DFT results

GGA-PBEsol gives a 2D sheet of Mo3WTe8 (remark: doubtful: the cell and its end members may not have kept one structure) a mixing energy relative to isostructural MoTe2 and WTe2 sheets of -0.852 meV/atom.
DFT-LDA gives a 2D sheet of MoW3Te8 (remark: doubtful: the cell and its end members may not have kept one structure) a mixing energy relative to isostructural MoTe2 and WTe2 sheets of -0.813 meV/atom.